Simulation summary

formula  space group  functional  DOS effective mass md* of the conduction band [mₑ]  electron effective density of states (Nc) at room temperature [cm⁻³]  energy of the next same-spin conduction band above the lowest conduction band [eV]  m*_DOS,h [mₑ]  300 K effective density of valence-band states NV [cm⁻³]  energy offset ΔE to the next same-spin valence band [eV]
LaCeGeCl2  P3m1  r2SCAN+rVV10  1.1  3e+19  0.16  24  2.9e+21  0.27